Formula	System	Functional	Remark	Energy change on moving Si from the middle of the film to this site (negative if favorable) [eV per Si]
t-HfO₂ (101) slab in vacuum (P42/nmc, 6 cation layers)	indexed on a 3.6 × 3.6 × 5.2 Å cell, bare, doped with 1 Si for Hf per 45 Å² cell, dopants in the outermost cation layer	LDA on r2SCAN+rVV10 geometries	the same calculation in r2SCAN+rVV10 missed its lab check; the doped film is only metastable	0.026